Simulation summary

ZrCd [P4/nmm, tetragonal]
functional: r2SCAN
calculated density: 7.75 g cm⁻³
energy above the convex hull of competing phases: 12 meV atom⁻¹
cohesive energy of the solid: 3.51 eV per atom
electronic DOS g(EF): 0.70 per eV per atom

Cu₂MgGeSe₄ [I4̄2m, tetragonal]
functional: Boltzmann equation in r²SCAN+rVV10
proportion of κL due to wave-like phonon tunnelling at 300 K (Boltzmann equation, r2SCAN): 2.00 %
highest-to-lowest directional ratio of lattice thermal conductivity κl at 300 K obtained by solving the BTE with r2SCAN force constants: 1.16
smallest principal value of the lattice thermal conductivity tensor at 300 K from the Boltzmann transport equation with r²SCAN: 4.38 W/(m·K)
mean phonon Γ/ω at 300 K (r2SCAN BTE): 2.30 %
κl,avg (300 K, phonon BTE, r2SCAN): 4.84 W/(m·K)

Gd₂ZrO₅ [Cmcm, orthorhombic]
functional: r2SCAN
min. optical phonon freq.: 82 1/cm

TlCu₂Se₃ [Cc, monoclinic]
functional: Boltzmann equation in r²SCAN
proportion of κL due to wave-like phonon tunnelling at 300 K (Boltzmann equation, r2SCAN): 2.37 %
mean phonon Γ/ω at 300 K (r2SCAN BTE): 1.95 %

NdAl3(BO3)4 [R32]
functional: HSE06
remark: 4f levels left out
calculated energy gap: 7.13 eV

Sr2NdBiO6 [P21/c]
functional: HSE06
remark: 4f moments left out
total magnetic moment per atom: 0.00 μ_B/atom

YMgGa₃ [I4̄m2, tetragonal]
functional: r2SCAN
E_form: -0.47 eV per atom

Y₃CuAl₃Si₂ [P6̄2m, hexagonal]
functional: PBEsol
intrinsic (phonon-limited) resistivity along the easy transport direction at 300 K: 31.46 μΩ-cm
resistivity anisotropy ρ_max/ρ_min: 1.64
resistivity due to phonon scattering at 77 K, calculated with Ziman's formula: 4.25 μΩ-cm
relative temperature coefficient of the electron-phonon resistivity, d(ln ρ)/dT, at 300 K: 0.385 % per K
electron momentum relaxation time at 300 K (Drude model): 11.5 fs
DFT-PBEsol intraband plasma frequency: 3.43 eV

Hg₃SeF₄ [Cc, monoclinic]
functional: r²SCAN+rVV10
calculated density: 8.49 g cm⁻³
energy above the convex hull of competing phases: 16 meV atom⁻¹
cohesive energy of the solid: 2.38 eV per atom

Sc5Ge3 [P63/mcm]
functional: r²SCAN with the coupling to phonons
electronic specific heat coefficient γ calculated with r2SCAN: 13.24 mJ/(mol K²)

In₂MoO₆ [P4₂/mnm, tetragonal], (110) slab
functional: r2SCAN
E_vac − E_VBM: 7.13 eV

Cs₂TeS₂ [Cmc2₁, orthorhombic]
functional: r²SCAN+rVV10
max. k_t²: 6.8 %
largest d33 over all crystal orientations: 14.7 pC/N
piezoelectric coefficient e33 along the direction of its maximum: 0.41 C m⁻²
maximum effective transverse piezoelectric coefficient e31,f: 0.17 C m⁻²
g33,max: 177.8 mV m/N
(e31,f²/ε)_max: 0.4 GPa